Calculated properties

Zr2Sn2S4TeSe3, freestanding sheet by PBEsol => enthalpy of mixing from the two-dimensional end members ZrSnS2Se2 and ZrSnS2Te2 of the same structure type 1.255 meV per atom
ZrSnS2TeSe, freestanding sheet by revPBE => enthalpy of mixing from the two-dimensional end members ZrSnS2Se2 and ZrSnS2Te2 of the same structure type 0.841 meV per atom